First-principles data

crystal, case, functional, remark, result
"loss of one H atom from adsorbed H2O to the Ir(211) surface, leaving OH* and H*, at an oxygen precoverage of 9.1 atoms per nm²", lateral cell area: 1.09 nm², harmonic transition-state theory on r2SCAN+rVV10//rev-vdW-DF2, the same calculation in rev-vdW-DF2 missed its lab check on clean surfaces' barriers; the layer has a lower arrangement that the search missed; the search may have missed a lower arrangement of the layer, "log10(kf/s⁻¹) at 200 °C -1.4; log10(kf/s⁻¹) at 300 °C 1.1; log10(kf/s⁻¹) at 400 °C 2.8; log10 of the probability of reaction per impinging gas molecule at 300 °C, provided the layer does not block it -3.8"
the reaction Ru(cod)(CO)3* → Ru(CO)3* + cod* on Ru(0001) precovered with 7.5 NH per nm², "1.59 nm² cell, cod: 1,5-cyclooctadiene", harmonic transition-state theory on RPBE//rev-vdW-DF2, "it may split as it lands; the layer has a lower arrangement that the search missed; only an estimate, as no saddle converged; may be too fast, as any rise to the separated fragments isn't counted; the reactant is unbound in this method, so this means little", log10(kf/s⁻¹) at 200 °C 4.4; log10(kf/s⁻¹) at 300 °C 6.4; log10(kf/s⁻¹) at 400 °C 7.9
RhCl(PF3)2(ads) → Rh(PF3)2(ads) + Cl(ads) on Rh(111) at a CO precoverage of 7.6 nm⁻², lateral cell area: 1.57 nm², harmonic transition-state theory on optB88-vdW//rev-vdW-DF2, "the same calculation in rev-vdW-DF2 missed its lab check on clean surfaces' barriers; may be too fast, as any rise to the separated fragments isn't counted", "log10(kf/s⁻¹) at 200 °C 10.4; log10(kf/s⁻¹) at 300 °C 10.8; log10(kf/s⁻¹) at 400 °C 11.1; log10 of the probability of reaction per impinging gas molecule at 300 °C, provided the layer does not block it 0.0"
"AlH(CH3)2* → AlH(CH3)* + CH3* on the (110) face of NiAl, Al/Ni-terminated, with 3.7 Cp nm⁻² preadsorbed", lateral cell area: 1.64 nm², harmonic transition-state theory on rev-vdW-DF2, "this method missed its lab check on clean surfaces' barriers; the layer rearranges into a higher form than its reference, and a lower one may exist; the barrier may be far too high, as the path may not begin at the reactant's lowest pose", log10(kf/s⁻¹) at 200 °C 6.3; log10(kf/s⁻¹) at 300 °C 7.3; log10(kf/s⁻¹) at 400 °C 8.1
N2H4(ads) → NH2NH(ads) + H(ads) on Mo(321) at a C6H6 precoverage of 1.2 nm⁻², lateral cell area: 1.67 nm², harmonic transition-state theory on r2SCAN+rVV10//rev-vdW-DF2, the same calculation in rev-vdW-DF2 missed its lab check on clean surfaces' barriers, log10(kf/s⁻¹) at 200 °C 8.8; log10(kf/s⁻¹) at 300 °C 9.5; log10(kf/s⁻¹) at 400 °C 10.1; log10 of the reverse reaction rate per site in s⁻¹ at unit coverages and 300 °C -3.1
CH2C(a) → CHC(a) + H(a) on RuAl(110)-Al/Ru, -, harmonic transition-state theory on r2SCAN+rVV10//rev-vdW-DF2, the same calculation in rev-vdW-DF2 missed its lab check on barriers; the slab's lower magnetic state isn't used, log10(kf/s⁻¹) at 200 °C 6.6; log10(kf/s⁻¹) at 300 °C 7.8; log10(kf/s⁻¹) at 400 °C 8.7; log10 of the reverse reaction rate per site in s⁻¹ at unit coverages and 300 °C 5.5
the reaction CH3C(CH3)N* → CH3C(CH2)N* + H* on Al/Cu-terminated θ-CuAl2(101), -, harmonic transition-state theory on rev-vdW-DF2, this method missed its lab check on barriers, log10(kf/s⁻¹) at 200 °C 3.7; log10(kf/s⁻¹) at 300 °C 5.1; log10(kf/s⁻¹) at 400 °C 6.2; log10 of the reverse reaction rate per site in s⁻¹ at unit coverages and 300 °C 8.1
SiH2Br2* dissociation to SiHBr2* and H* on Mo/Si-terminated t-MoSi2(110), -, harmonic transition-state theory on rev-vdW-DF2, this method missed its lab check on barriers; it probably has a faster way to split; no saddle was found on the path, log10(kf/s⁻¹) at 200 °C 13.0; log10(kf/s⁻¹) at 300 °C 13.1; log10(kf/s⁻¹) at 400 °C 13.1; log10 of the reverse reaction rate per site in s⁻¹ at unit coverages and 300 °C 12.2; base-10 logarithm of the reactive sticking coefficient at 300 °C 0.0
the reaction AlH(CH3O)* → Al(CH3O)* + H* on Al-terminated D023-ZrAl3(110), -, harmonic transition-state theory on rev-vdW-DF2, this method missed its lab check on barriers, log10(kf/s⁻¹) at 200 °C 6.6; log10(kf/s⁻¹) at 300 °C 7.7; log10(kf/s⁻¹) at 400 °C 8.5; log10 of the reverse reaction rate per site in s⁻¹ at unit coverages and 300 °C 11.6
the reaction Ti(C6H6)2* → Ti(cyclo[CCHCHCHCHCH])(C6H6)* + H* on Si-terminated C54-TiSi2(111) precovered with 3.9 N(CH3)2 per nm², 1.82 nm² cell, harmonic transition-state theory on RPBE//rev-vdW-DF2, "the surface itself rearranges; the layer rearranges into a higher form than its reference, and a lower one may exist; the search may have missed a lower arrangement of the layer; may be too fast, as any rise to the separated fragments isn't counted; the reactant is unbound in this method, so this means little", log10(kf/s⁻¹) at 200 °C -26.0; log10(kf/s⁻¹) at 300 °C -19.6; log10(kf/s⁻¹) at 400 °C -15.1
splitting of CoH(PF3)4* into CoH(PF3)3* and PF3* on the silicon-terminated (111) face of CoSi2 already carrying 5.4 adsorbed chlorine atoms per square nanometer, lateral cell area: 1.49 nm², harmonic transition-state theory on rev-vdW-DF2, "this method missed its lab check on clean surfaces' barriers; the barrier may be too high, as the path starts above the reactants' lowest state; only an estimate, as no saddle converged; may be too fast, as any rise to the separated fragments isn't counted", "log10(kf/s⁻¹) at 200 °C -8.4; log10(kf/s⁻¹) at 300 °C -4.7; log10(kf/s⁻¹) at 400 °C -2.0; log10 of the probability of reaction per impinging gas molecule at 300 °C, provided the layer does not block it -16.2"